First-principles data

We ran PBEsol on monoclinic Ag₄C₄N₄Te₃S [Pm, monoclinic] (+4.5% (001) biaxial strain, out-of-plane dimension fixed) (remark: doubtful) and found that its extinction coefficient at 589 nm is 0.177. We ran HSE06 on tetragonal ScSF [P4/nmm, tetragonal] and found that its density is 3.885 g/cm³, its mean distance to the nearest neighbour is 2.423 Å, its lattice constant a is 3.535 Å, its lattice constant c is 6.566 Å and its mean distance from the Sc site to its 4 nearest neighbours is 2.306 Å.